First-principles data

Formula; Space group; Method; Result
Sr5SnSi2; I4/mcm; r2SCAN; "real part ε_1 of the complex permittivity for 633 nm light 15; imaginary part of the dielectric function at 633 nm 15"
Ba2Sn3Bi2; C2/m; r2SCAN+rVV10; "ω_p 3.73 eV; v_F,rms 6.03 ×10⁵ m/s; bulk resistivity × electron mean free path 23.5 ×10⁻¹⁶ Ω m²; lowest free-carrier plasma energy 1.94 eV; largest principal value of ω_p 5.43 eV; ρ × λ (best axis) 12.2 ×10⁻¹⁶ Ω m²"